First-principles data

Compound; Space group; Case; Functional; Remark; Result
α-cristobalite SiO2(101) with 4.9 single silanols per nm²; -; "N atom (in Cl3H2MoN; bonded to 2 H and Mo) of the adsorbed product of the step O-MoCl4* + NH3 → O-MoCl3(NH2)* + HCl (earlier: MoCl5 binds at O-H and loses Cl as HCl), coverage 0.61 per nm²"; r²SCAN on r²SCAN+rVV10 geometries; the product may have lower forms; "ground-state partial charge on N from Bader analysis -1.20 e; Bader charge on core-ionised N, counting the hole's positive charge -1.24 e; Bader electrons gained by the adsorbate upon core-hole creation (overestimates the charge transfer) 0.18"
polar Pca2₁ ZrO2 containing La on 6.25% of cation sites together with compensating O-site vacancies on 1.56% of O sites; -; (001) film, εxx = εyy = -2%, single SQS cell (Zr30La2O63); GGA-PBEsol; not checked against measurements; "mean strain-clamped static permittivity, electronic plus ionic 26.4; through-thickness static dielectric constant at fixed strain 30.4; ε∞ (mean) 5.48; static k value along the long a-axis at fixed strain 22.0; b-axis static k value at fixed strain 26.7; static dielectric constant along the polar c axis at fixed strain 30.4"
Nb(NtBu)(NEt2)3 adsorbed on hydroxylated α-Al2O3(0001), with 15.3 bridging OH per nm²; -; 0.73 intact molecules per nm²; r²SCAN+rVV10; -; "Bader net charge on the adsorbed molecule or its fragments 0.01 e; adsorbate-induced shift of the vacuum level -0.19 eV"
aqueous Si-N acid hydrolysis of Si(NH2)2F-NH2 (SiN cluster model) with H3O⁺; -; with 3 extra explicit water molecules and 1 M etchant, via an associative route; ωB97M-V/SMD//B3LYP-D4; "this method missed its lab check; in ωB97M-V/SMD it lies below a neighboring minimum, so is no barrier from that side"; "G_rel of the 2nd TS (H transfer, 25 °C, reference: reactants at infinite separation) -15.3 kJ mol⁻¹; Gibbs free energy of TS3 (2 H transfers) relative to the separated reactants at 25 °C -20.1 kJ mol⁻¹"
Mo3Si; Pm-3n; interstitial Si; GGA-PBEsol; "not checked against measurements; its lowest form is Si on Mo's site plus Mo interstitial"; "E_f,eff (300 °C, stoichiometric composition) 6.38 eV; association energy for Si on Mo's site and Mo interstitial (> 0 is attractive) 3.20 eV"
reaction H2* → 2 H* on Si-terminated CoSi2(111) precovered with 16.1 Si per nm²; -; slab area 1.12 × 10⁻¹⁴ cm² per cell; optB88-vdW//rev-vdW-DF2; not checked against measurements; ΔrE for separately adsorbed species -0.76 eV
a-InGaZnO4; -; "Zn atom (with a share of the trapped electrons; neighbours O at 2.07, 2.09 and 2.11 Å; nearest metal Zn at 2.79 Å; 1.62 Å from the defect) at an O vacancy (charge 0; the missing O was bonded to 1 In and 3 Zn; nearest metals Zn at 1.6 Å, In at 1.7 Å, Zn at 1.8 Å, Zn at 2.8 Å and Zn at 3.3 Å)"; r²SCAN; "not checked against measurements; a learned potential made the glass; includes a lasting rearrangement of the glass; with the core hole its sign may differ"; "initial-state Zn 1s binding energy relative to the average for zinc in the defect-free film 1.08 eV; defect-induced initial-state shift in the Zn 1s binding energy of the same atom 0.81 eV"
a-Si3N4 with an areal density of 4.3 per nm² for NH2 and 4.3 per nm² for NH; -; "reaction [C2H3O2]* + RuCpEt(CO)2 → [C2H3O2]Ru(C5H5)Et(CO)* + CO (RuCpEt(CO)2 = dicarbonyl(cyclopentadienyl)(ethyl)ruthenium) at a full inhibitor layer of acetic acid (bound by AcOH + NH2* → C2H3O2* + NH3; 4.3 per nm²), 1.16 nm² supercell, gas pressure 10 Pa"; transition-state theory on rev-vdW-DF2//r²SCAN+rVV10; "not checked against measurements; from a constrained structure, not a true saddle; its edge-sharing tetrahedra may be unusually reactive; one patch of a glass that a learned potential made; the slab has a lower form; with estimated vibrations"; log10(k/s⁻¹) from the adsorbed state at 250 °C -10.6
gas-phase dissociation i-C3F7CN⁺ (much stretched) → i-C3F7 + CN⁺; -; parent molecule: heptafluoroisobutyronitrile; ωB97M-V//ωB97X-D3(BJ); "not checked against measurements; DFT may falsely share the charge between the ion's pieces"; ΔE_diss(0 K) 6.41 eV
gas-phase dissociative attachment (e + GaCl2(OCH2CF3) → OCH2CF3⁻ + GaCl2); -; -; ωB97M-V//ωB97X-D3(BJ); not checked against measurements; 0 K thermochemical limit for the reaction 1.29 eV
single Rh adatom at a step along the close-packed direction of Rh(100); -; -; GGA-PBEsol; the same calculation in r2SCAN+rVV10 missed its lab check on metal adatoms; adsorption energy at the step foot, relative to the free atom (negative = bound) -6.296 eV
amorphous oxide with a metal composition of In:Ga:Zn = 1:2:1; -; "Zn atom (bonded to 4 O; 3.94 Å from the defect) at an O vacancy holding one H (charge -1; as H on metal; the missing O was bonded to 3 Ga; nearest metals In at 1.6 Å, Zn at 1.7 Å, In at 2.6 Å, Ga at 2.7 Å and Zn at 3.9 Å)"; HSE06 on r²SCAN geometries; "such values missed their lab check; a learned potential made the glass; metals trap two of the electrons, and in HSE06 such forms are almost never as stable as charge +1; the sign means little, as η is near 1"; ⁶⁷Zn quadrupolar coupling constant C_Q -24.4 MHz
tetragonal Hf0.5Zr0.5O2:Ge (P42/nmc, Ge at 6.25% of cations); -; lattice-matched to the polar phase's (001) plane under +1% biaxial strain, own minimum-energy orientation, cation disorder from a single Hf15Zr15Ge2O64 SQS; HSE06 on r²SCAN+rVV10 geometries; "the same calculation in r2SCAN+rVV10 missed its lab check; the tetragonal cell is distorted, and is tetragonal only on average"; energy referenced to the polar Pca21 film -3.2 meV per formula unit
amorphous In-Zn mixed oxide with a molar In-to-Zn ratio of 1:3; -; "O atom (bonded to 1 In and 2 Zn; to 1 In and 3 Zn without the defect; 3.29 Å from the defect) at interstitial H (charge -1; as a hydroxyl; nearest metals Zn at 2.3 Å, Zn at 2.3 Å, Zn at 2.4 Å, Zn at 2.5 Å and Zn at 2.7 Å)"; LAK on r²SCAN geometries; "such values missed their lab check; a learned potential made the glass; it may ionize in a larger cell; metals trap two of the electrons, and in HSE06 such forms are almost never as stable as charge +1; includes a lasting rearrangement of the glass"; oxygen-17 quadrupolar coupling C_Q 4.08 MHz
amorphous HfO2 with 6.7 F/nm²; -; reaction Hf* + 4 F* + 3 Si(CH3)3(OCH3)(g) → Hf vacancy + HfF(OCH3)3(g) + 3 SiF(CH3)3(g) at a top Hf atom (originally bonded to 5 F and 1 O), periodic surface cell, 1.19 nm² in area; r²SCAN+rVV10; "this method missed its lab check on which materials etch; one patch of a glass that a learned potential made; the surface is metastable, as it has a lower form"; net reaction energy per atom removed 3.99 eV
W5Si3; I4/mcm; W on Si's site, the 4a Si site; LAK + defect scattering theory; "not checked against measurements; spin-orbit coupling would change it"; direction-averaged residual resistivity per atomic percent in the dilute limit 41.0 μΩ cm per at.%